DFT results

CoCuAl in I4mm, -2.4% uniaxial strain along [110] | DFT (PBEsol) | lowest optical phonon at the zone centre (negative if imaginary) 203.4 cm⁻¹
orthorhombic YNiB₂ in Amm2, uniaxial strain ε = +1.5% along [100] | r2SCAN meta-GGA | lowest optical phonon at the zone centre (negative if imaginary) 143.1 cm⁻¹
Si2CGe in P-4m2, -1.5% uniaxial strain along [100], other dimensions held | r2SCAN meta-GGA | lowest optical phonon at the zone centre (negative if imaginary) 91.39 cm⁻¹
rhombohedral Ti₂GeC in R3m | HISS | lowest optical phonon at the zone centre (negative if imaginary) 126.0 cm⁻¹